At the r²SCAN level, Sc6Ni2Si [Immm] shows a bulk elastic modulus of 82 GPa.
According to r²SCAN, Zr2SnC MAX phase has an RMS Fermi velocity vF,rms of 6.62 10⁵ m/s.
According to r²SCAN, BaTaSe3 [P63/mmc] has a volume of 26.7 Å³/atom.
According to Boltzmann equation in r2SCAN+rVV10, MgCd3Se4 [I-42m] (temperature: 300) has an average κL at room temperature (BTE, r2SCAN) of 4.40 W/m·K, a κ_lat along the lowest-conductivity axis (T = 300 K, BTE, r²SCAN) of 4.28 W/m·K, a ratio of maximum to minimum directional lattice thermal conductivity at room temperature from the Boltzmann transport equation with the r2SCAN functional of 1.04, a r2SCAN+vdW average phonon linewidth-to-frequency ratio at room temperature of 1.9 % and a wave-like tunneling fraction of the lattice thermal conductivity at room temperature from r2SCAN with van der Waals corrections of 2.26 %.
According to r²SCAN, epsilon-Fe5Al8 has a volume of 13.1 Å³/atom.
According to r2SCAN+rVV10, defect chalcopyrite CdIn2Se4 [I-4] has a net spin moment of 0.00 μ_B/atom.
At the r2SCAN+rVV10 level, Rb3Cd4 [Cmcm] shows a mass density of 4.34 g/cm³, an energy above the lowest-energy combination of other phases of 39 meV/atom, a cohesive energy of 1.14 eV per atom and an electronic DOS g(EF) of 0.61 per eV per atom.
At the r²SCAN level, ZrNb2C2 [Immm] shows an electrical resistivity at 300 K of 17.6 uOhm cm.